Simulation summary

## Al1 F1 O1 (#62), (101) facet
r²SCAN+rVV10 results
surface energy: 1.22 J/m²

## As4 Cu6 S9 (#1)
a fit to the RPA's screening (on r²SCAN's bands) results
inverse range of the screening: 1.26 Å⁻¹

## Ge2 Rh1 Y1 (#63), (131) facet
r2SCAN results
work function: 4.20 eV

## B2 In1 O6 Y1 (#148)
r²SCANh results
electronic permittivity: 3.18
lowest optical vibration at Γ: 135 cm⁻¹
highest vibration at Γ, with the longitudinal shift: 1399 cm⁻¹

## O3 Rb3 Sb1 (#198)
r²SCAN+rVV10 results
density: 4.39 g/cm³
energy above competing phases: -93 meV/atom
cohesive energy: 3.66 eV/atom

## Ag1 Cu1 Hg1 S4 Si1 (#82), wavelength: 850, thickness: 800, diameter: 10, bias: 2.8, gap: HSE06, bands: hse06, shift: -0.42
AMSET (on HSE06's bands) results
remark: with an input set by hand
mobility of electrons in the photodiode: 121.3 cm²/(V s)
mobility of holes in the photodiode: 10.4 cm²/(V s)

## YMn2Pd9 (P4/mmm), (203) surface
r2SCAN results
surface energy: 1.74 J/m²

## C4 N3 Ti8 (#12)
Meep, on r²SCAN results
wire-grid extinction ratio at 365 nm: 29.8 dB
wire-grid transmittance at 365 nm: 65 %

## Rh6 Sn1 W1 (#123), (113) facet
r2SCAN results
surface energy: 2.21 J/m²

## Bi2 Ni1 O6 (#136)
Boltzmann equation in r²SCAN results
share of the lattice thermal conductivity that is tunnelling between modes at 300 K by the Boltzmann equation in r2SCAN: 3.00 %
mean width of the phonons, as a share of their frequency, at 300 K by the Boltzmann equation in r2SCAN: 1.60 %

## Cu5 O10 V2 (#14)
r²SCAN+U results
lowest optical vibration at Γ: 35 cm⁻¹

## Cu1 Ga1 Hg2 S4 (#8)
HSE06 results
net magnetic moment: 0.00 μB per atom